At the r²SCAN on HSE06 geometries level, W incorporated on the Hf sublattice complexed with C incorporated on the O sublattice in monoclinic hafnium oxide (charge +1, spin 1/2, on the O site with 4 Hf at a mean 2.20 Å, about C1 symmetry, nucleus: O with 3 Hf at 2.03 to 2.14 Å, 2.9 Å from the atom with the most spin) (remark: this charge is never the stable one) shows a nuclear quadrupole coupling constant of ¹⁷O of -0.51 MHz and an atomic spin population (Voronoi partitioning) of 0.024 electrons.
At the r2SCAN level, a free-standing 1.88 nm thick (112) film of Al3Hf (I4/mmm) (D022 structure, 8 atomic layers) shows a Fermi-level DOS per atom of 0.346 states/(eV atom).
According to r²SCAN+rVV10, the reaction Zn-O + CH3OH → Zn-OCH3 + H-O of one molecule with one Zn-O bond in amorphous InGaZnO4 (mean over 3 typical bonds) (remark: this method missed its lab check on reaction energies; a learned potential made the glass; the search is unsure in glasses with a metal; many such bonds gave no path; at some sites the attacked bond doesn't fully break; at some sites it includes a lasting rearrangement of the glass) has a Δ<sub>r</sub>E relative to the infinitely separated molecule and glass, negative if exoergic of 2.19 eV.
At the r2SCAN level, interstitial H in non-crystalline In-Ta oxide of metal ratio In:Ta = 5:1 (q = +1, O–H group with O–In = 2.21, 2.22, 2.34 Å and H···O = 2.0 Å to the next O) (remark: a learned potential made the glass; this method's wavenumbers just missed their lab check) shows a harmonic O–H stretch wavenumber of 3609 cm⁻¹, an O-H bond length of 0.973 Å and a H Bader charge of 0.59 e.
According to r2SCAN, an O atom (bonded to 4 In; 3.10 Å from the defect) at an O vacancy with one H 2.5 Å away (charge -1; as H on metal; the missing O was bonded to 3 In; the metals nearest to the vacant site are In at 1.7 Å, In at 2.0 Å, In at 2.5 Å, In at 3.3 Å and In at 4.0 Å) in In<sub>2</sub>O<sub>3</sub> in the amorphous state (remark: such values missed their lab check; a learned potential made the glass; it may ionize in a larger cell; metals trap two of the electrons, and in HSE06 such forms are almost never as stable as charge +1) has a ¹⁷O quadrupole coupling constant (C_Q) of 1.70 MHz and an EFG tensor asymmetry of 0.49.
According to r²SCAN on r²SCAN+rVV10 geometries, intact adsorbed BMe3 on clean C54-TiSi<sub>2</sub>(001) (at a coverage of 0.64/nm²) (remark: the thin slab distorts; the surface is metastable, as it has a lower form; a bond of the surface opens) has an electron work function (EWF) with adsorbate of 3.66 eV.
According to TASK on r²SCAN geometries, c-BN:Ge (F-43m) with Ge_B on 1.56% of B sites, 1.3×10²¹ cm⁻³ (periodic charge-neutral doping, pristine r2SCAN lattice constants, SOC not included) (remark: the same calculation in HSE06 missed its lab check) has a calculated doping-induced band gap change between the host-like band edges of -0.116 eV.
According to r2SCAN, diffusion of Ru along the Rh(111)–α-quartz SiO<sub>2</sub>(0001) coincidence boundary, SiO<sub>2</sub> being O-terminated (coincidence-site match of 13:4 surface cells, θ = 13.9°, SiO<sub>2</sub> strain -1.5%, -1.5%) (remark: this method missed its lab check; an idealized interface; not relaxed in its magnetic state) has a segregation energy, E<sub>seg</sub>, with respect to the most stable bulk site in Rh (negative for attraction) of -0.24 eV.
At the HSE06 level, Hf on Al's site in theta-Al2O3 (C2/m) (charge 0, spin 1/2, on the Al site with 6 O at a mean 1.93 Å, about Cs symmetry, nucleus: O with 3 Al at 1.80 to 1.99 Å and 1 Hf at 2.25 Å, 2.25 Å from the atom with the most spin, mean of 2 alike) shows an isotropic ¹⁷O hyperfine constant A<sub>iso</sub> of -13.0 MHz, a ¹⁷O anisotropic hfi parameter (A∥ − a)/2 of -1.19 MHz, a nuclear quadrupole coupling constant of ¹⁷O of 1.36 MHz, an asymmetry parameter of the electric-field-gradient (EFG) tensor of 0.88, an atomic spin population (Voronoi partitioning) of 0.018 electrons and a s contribution to the site's PAW-sphere spin magnetisation of 0.001 electrons.
According to HSE06, N replacing O near the interface of an amorphous HfO<sub>2</sub> layer on amorphous InGaZn<sub>4</sub>O<sub>7</sub> (layer: amorphous InGaZn<sub>4</sub>O<sub>7</sub>, distance from interface 2: 6.5 Å, bonded atoms: 1 Ga + 1 In + 2 Zn) (remark: one site in one model; one charge is only metastable; the glass itself may hold the carrier; includes a wider rearrangement of the stack; not converged with the cell's size; an unsure charge correction; this method missed its lab check) has a thermodynamic charge-state transition energy (+5/+4) measured from the valence band top of amorphous InGaZn<sub>4</sub>O<sub>7</sub> of 2.59 eV, a trap depth below the conduction band of amorphous InGaZn<sub>4</sub>O<sub>7</sub>, +5/+4 transition of -0.11 eV, a thermodynamic charge-state transition energy (+5/+4) measured from the valence band top of amorphous HfO<sub>2</sub> of 2.62 eV and a trap depth below the conduction band of amorphous HfO<sub>2</sub>, +5/+4 transition of 2.93 eV.
According to r2SCAN, a Zn atom (bonded to 4 O; 3.33 Å from the defect) at an O vacancy holding one H (charge +1; as H on metal; the missing O was bonded to 3 Ga; nearest metals Ga at 1.8 Å, Ga at 1.9 Å, Ga at 2.9 Å, Ga at 3.5 Å and Zn at 3.5 Å) in amorphous Ga-Zn oxide (Ga:Zn = 2:1) (remark: such values missed their lab check; a learned potential made the glass) has a nuclear quadrupole coupling constant C_Q of ⁶⁷Zn of 23.3 MHz and an EFG tensor asymmetry of 0.71.
According to LAK on r²SCAN geometries, an O atom (bonded to 2 In, 1 Ga and 1 Zn; 3.78 Å from the defect) at an O vacancy (charge 0; the missing O was bonded to 3 In; nearest metals In at 1.5 Å, In at 2.3 Å, In at 2.8 Å, In at 3.8 Å and In at 3.9 Å) in In-Ga-Zn oxide (amorphous, 4:1:1 metal atomic ratio) (remark: such values missed their lab check; a learned potential made the glass; includes a lasting rearrangement of the glass) has a ¹⁷O quadrupole coupling constant (C_Q) of -2.88 MHz.
At the ωB97M-V/C-PCM//B3LYP-D4 level, the aqueous oxidation of the Ga-Sb bond of Ga(OH)2(H2O)-SbH2 (a cluster model of GaSb) by H2O2 (3 further explicit waters, etchant at 1 mol/L, multistep oxidation) (remark: this method missed its lab check; includes the metal's uptake of water; the metal may hold too few waters) shows a Gibbs energy of the first transition state relative to the separated reactants (Ga-O forms, Ga-O breaks and 3 H transfers, 25 °C) of 38.2 kJ/mol.
According to r2SCAN, grain-boundary H in fcc Cu, S11 (332)[1-10] symmetric tilt boundary (1 solute atom per 1.20 nm²) (remark: only its sign was checked against measurements) has a Rice-Wang change in work of separation per solute atom, solute left in its as-cleaved position (negative if embrittling) of -0.55 eV and a Δ(2γ_int), solute left at its as-cleaved site of -0.07 J/m2.
At the ωB97M-V/SMD//B3LYP-D4 level, Si nitride Si-N scission by HCl (Si(NH<sub>2</sub>)<sub>2</sub>F-NHSiH<sub>3</sub> cluster, aqueous phase) (3 additional explicit water molecules, 1 M preassociated etchant, alternative associative pathway, not the lowest path found) (remark: this method missed its lab check; ωB97M-V's Si-N barriers are far below those from measured etch rates) shows an activation free energy at 25 °C (largest rise from the reactants or any earlier minimum) of 73.8 kJ mol⁻¹.
At the transition-state theory on rev-vdW-DF2//r²SCAN+rVV10 level, the reaction O-H* + Si2Cl6 → O-Si(SiCl3)Cl2* + HCl (first ligand exchange; SiCl3 = trichlorosilyl) on AlN(10-10) passivated with OH on Al and H on N, one on each top-layer atom (in-plane supercell area 0.93 nm²) (remark: r2SCAN+rVV10 missed its lab check on barriers; a barrierless path may exist; a lower path may exist) shows a log rate (base 10, s⁻¹ per free site) with the gas at 1 Torr as the initial state, at 100 °C of 0.3, a log rate (base 10, s⁻¹ per free site) with the gas at 1 Torr as the initial state, at 200 °C of 0.1, a log rate (base 10, s⁻¹ per free site) with the gas at 1 Torr as the initial state, at 300 °C of 0.0, a log rate (base 10, s⁻¹ per free site) with the gas at 1 Torr as the initial state, at 400 °C of -0.1, a log₁₀ of the first-order rate constant for reaction from the adsorbed state, in s⁻¹, at 100 °C of 6.8 and a log₁₀ of the first-order rate constant for reaction from the adsorbed state, in s⁻¹, at 200 °C of 7.8.
According to PBE0-D3(BJ)/SMD//B3LYP-D4 with no outer waters, the aqueous conversion of [Cd(C2H8N2)2(H2O)2]²⁺ (distorted octahedral, singlet, ligand bound by 4 amine N) to [Cd(C2H8N2)2(H2O)]²⁺ (trigonal bipyramidal, singlet, ligand bound by 4 amine N) (balanced by liquid water; ligand, in any protonation state: ethylenediamine) (remark: not checked against measurements) has a standard Gibbs free energy change at 25 °C of -2.2 kJ mol⁻¹.
At the r2SCAN level, an O self-interstitial in rock salt magnesium oxide (net magnetization 1 μB (q = -1), 0 μB (q = -2)) (remark: one charge is never the lowest (negative U); such energies were too low in their lab check) shows a vertical optical ionization energy, electron to the conduction band, initial charge state -2 of 3.69 eV and a vertical optical emission energy, defect to valence band, charge -2 before capture of 2.00 eV.
At the r²SCAN on r²SCAN+rVV10 geometries level, a Cl atom (bonded to W, and to Rh of the surface; one of 2 alike) of intact adsorbed WCl6 on clean Rh(111) (at a coverage of 1.01/nm²) (remark: at best metastable, as a reacted form is lower) shows a net Bader charge of the chlorine atom in the ground state of -0.47 e, a Bader atomic charge q(Cl) in the core-hole final state, hole charge counted of -0.01 e and a change in adsorbate Bader electron population from the ground state to the core-hole state (overestimates electron transfer) of 0.75.
At the r²SCAN on r²SCAN+rVV10 geometries level, a C atom (in CH3S; bonded to 3 H and S) of reacted MeSH (split into CH3S (on Zr) and H (on O)) on pristine (-111) facet of m-ZrO<sub>2</sub> (at a coverage of 0.75/nm²) (remark: other products may be lower) shows a net Bader charge of the carbon atom in the ground state of -0.19 e, a Bader atomic charge q(C) in the core-hole final state, hole charge counted of -1.16 e and a change in adsorbate Bader electron population from the ground state to the core-hole state (overestimates electron transfer) of 0.24.
According to rev-vdW-DF2, Mo–Cl bond scission in surface-bound Mo((CH<sub>3</sub>)<sub>3</sub>CN)2Cl<sub>2</sub>, yielding Mo((CH<sub>3</sub>)<sub>3</sub>CN)2Cl* and Cl*, on a (110) molybdenum surface with 11.4 coadsorbed O atoms per nm² (slab cell with a surface area of 1.75 nm²) (remark: this method missed its lab check on clean surfaces' barriers; the layer has a lower arrangement that the search missed; the barrier may be too high, as the path starts above the reactants' lowest state; the layer rearranges into a higher form than its reference, and a lower one may exist; the clean surface's value is doubtful) has a change in transition-state energy from the clean surface, with both energies relative to the gas of 4.25 eV.
According to RPBE//rev-vdW-DF2, the reaction CHNH2* → CNH2* + H* on Al/Cu-terminated η2-CuAl(001) (axes b < c < a) (remark: not checked against measurements) has a reaction energy relative to isolated adsorbed species, without coadsorbate interactions of 1.06 eV.
At the r²SCAN on HSE06 geometries level, Ga incorporated on the Si sublattice complexed with Cl incorporated on the C sublattice in 4H-silicon carbide (P6<sub>3</sub>mc) (4H polytype, charge +1, spin 1/2, on the hexagonal site of C and the hexagonal site of Si, about Cs symmetry, nucleus: Cl with 3 Si at 2.22 to 2.47 Å and 1 Ga at 2.36 Å, part of the defect, 2.47 Å from the atom with the most spin) (remark: the sign means little, as η is near 1) shows a ³⁵Cl quadrupole coupling constant of 13.0 MHz.
According to ωB97M-V/C-PCM//B3LYP-D4, Si–N bond cleavage in Si(CH<sub>3</sub>)<sub>2</sub>(NH<sub>2</sub>)-NHSiH<sub>3</sub> (a cluster model of SiCN) by H<sub>2</sub>F<sub>3</sub>⁻ in aqueous solution (3 additional explicit water molecules, 1 M etchant, associative mechanism) (remark: this method missed its lab check; in ωB97M-V/SMD it lies below a neighboring minimum, so is no barrier from that side) has a Gibbs free energy of the fourth transition state (Si-N bond cleavage) relative to the separated reactants at 25 °C of -2.6 kJ mol⁻¹.
At the r²SCAN+rVV10//rev-vdW-DF2 level, CH<sub>3</sub>OH(ads) → CH<sub>2</sub>OH(ads) + H(ads) on Ru(0001) at a PF<sub>3</sub> precoverage of 2.9 nm⁻² (slab cell with a surface area of 1.02 nm²) (remark: not checked against measurements) shows a reaction energy relative to isolated adsorbed species, without coadsorbate interactions of -0.21 eV.
At the r2SCAN level, a Ga atom (bonded to 4 O; 3.92 Å from the defect) at an O vacancy with one H 3.2 Å away (charge -1; as H on metal; the missing O was bonded to 3 Ga; the metals nearest to the vacant site are Ga at 1.6 Å, In at 1.8 Å, Ga at 2.1 Å, Ga at 3.1 Å and Ga at 3.4 Å) in amorphous In-Ga oxide (In:Ga = 1:5) (remark: not checked against measurements; a learned potential made the glass; metals trap two of the electrons, and in HSE06 such forms are almost never as stable as charge +1; without the cell's charged background, about 0.2 eV higher per unit of positive charge; with the core hole its sign may differ) shows a Ga 1s binding energy shift in the initial-state approximation, relative to the Ga mean in the pristine film of 0.05 eV and a defect-induced initial-state shift in the Ga 1s binding energy of the same atom of 0.10 eV.
According to ωB97X-D3(BJ), the gas-phase abstraction SiH(N(CH3)2)3 + O → SiH(N(CH2)(CH3))(N(CH3)2)2 + OH has an entropy change from separated reactants to the triplet-path TS at 298 K and 1 bar of -105.9 J/(mol K) and a zero-point correction to the triplet barrier height measured from the separated reactants of -2.2 kJ mol⁻¹.
According to ωB97X-D3(BJ), the transition state of the gas-phase ligand exchange Rh(hfac)(CO)2 + Al(CH3)2Cl → RhCl(CO)2 + Al(hfac)(CH3)2 (singlet path; hfac: hexafluoroacetylacetonate) has a magnitude of the imaginary wavenumber of 55 cm⁻¹ and a Hirshfeld charge of the first reactant fragment of 0.23 e.
At the PBEsol level, diffusion of the pair of substitutional Zn and a vacancy on Ni sites along the Σ3 (112)[1-10] symmetric tilt grain boundary in CsCl-type NiAl (remark: not checked against measurements; a path might leave an antisite behind; a lower path may exist) shows an activation energy for migration along [1-10] of 2.34 eV, an activation energy for migration along [11-1] of 2.96 eV, a lowest-direction migration energy relative to bulk of -0.34 eV and a migration barrier in the easiest direction minus the bulk's, plus the segregation energy of -0.81 eV.
According to binary-encounter-Bethe (BEB) theory on G0W0 levels//ωB97X-D3(BJ), gaseous NiCl(NH2) (name: amidochloronickel) (remark: not checked against measurements) has a total ionization cross section at an incident electron energy of 100 eV of 9.37 Å², a total ionization cross section at an incident electron energy of 200 eV of 8.07 Å², a total ionization cross section at an incident electron energy of 500 eV of 5.19 Å² and a total ionization cross section at an incident electron energy of 1000 eV of 3.29 Å².
At the LC-ωPBE-D3(BJ)/SMD//B3LYP-D4 level, aqueous-phase scission of the zinc–selenium bond in Zn(OH)(H<sub>2</sub>O)<sub>2</sub>-SeH (a molecular model for ZnSe) by HBr (direct mechanism without adduct formation, not the lowest-energy route found, 3 extra explicit waters, 1 mol L⁻¹ pre-associated etchant) (remark: this method missed its lab check; the metal has fewer neighbors than in many solids, so may react far more easily than its film; the metal may hold too few waters; ωB97M-V's barriers on metals are below measured ones) shows an activation free energy at 25 °C (largest rise from the reactants or any earlier minimum) of 59.8 kJ mol⁻¹.
According to HSE06-D3(BJ)//r²SCAN+rVV10, the reaction O-H* + ZnEt2 → O-ZnEt* + C2H6 (first ligand exchange) on hydroxylated wurtzite ZnO(10-10) with 3.0 terminal OH, 3.0 bridging OH and 3.0 H<sub>2</sub>O per nm² (in-plane supercell area 1.34 nm²) (remark: r2SCAN+rVV10 missed its lab check on barriers) has a ΔE‡ (from the adsorbed state) of 0.55 eV, a ΔE<sub>TS</sub> with reactants at infinite separation as reference of -0.22 eV, an energy barrier of the reverse surface reaction, from adsorbed products of 1.58 eV and a ΔE‡_overall, largest rise from any state to a subsequent one, desorption step included of 0.55 eV.